Simulation summary

* bare Cu(111) versus amorphous SiO2 with 4.1 OH per nm², initial uptake of Hf(NO3)4 after the inhibitor butanethiol (100 Pa; a full layer wherever it stays), precursor at 10 Pa: transition-state theory on r²SCAN+rVV10 (no better than guessing on published processes) (remark: this method missed its lab check on sticking probabilities; first steps on ideal surfaces, not a film's selectivity; one patch of a glass that a learned potential made; the slab has a lower form; this approach missed its lab check on selectivity; uptake on Cu(111) may be too high) log10 of the uptake rate on Cu(111) over that on SiO2 (250 °C) -23.5